GLLB-SC predicts that Cd5ZnSSe5 in P3m1, No. 156 (-2% biaxial strain in the (0001) plane) has an electron effective mass m* of 0.11 m0.

PET-OMat-S (machine-learned potential) gives Sc4ZrFe5 in P4/mmm, No. 123 (at 6 GPa) an incompressibility of 157 GPa.

DFT-r2SCAN predicts that UAsTe in P4/nmm has an average DOS within approximately ±0.2 eV of the Fermi level of 1.006 states/eV per atom, a spin polarization P close to the Fermi level of 84.06 % and a largest local magnetic moment (spin contribution) of 2.414 μB. Experiment gives UAsTe (UGeTe type, I4/mmm) an ordered moment of 1.6 μB (for U).

DFT-PBEsol gives MgZn2InGaO6 in Pm, No. 6 (+0.5% biaxial strain in the (001) plane) a calculated electronic band gap of 0.9 eV.

PBEsol+D3(BJ) predicts that Ga2Al2NAs3 in P3m1, No. 156 has a calculated electronic band gap of 0.0 eV.

DFT-r2SCAN predicts that BeSnGe2P4 in I-4 has a V/N of 21 Å³ per atom.

DFT (LDA) gives Ga4AsBi3 in P-43m, No. 215 a formation energy of 0.0 eV/atom.

MACE-MPA-0 (machine-learned potential) predicts that magnesium orthotitanate in I4/mmm, No. 139 has a formation energy of -2.6 eV/atom. Measurements on Mg2TiO4 (Fd-3m) find a formation enthalpy of -2164 kJ/mol (298 K).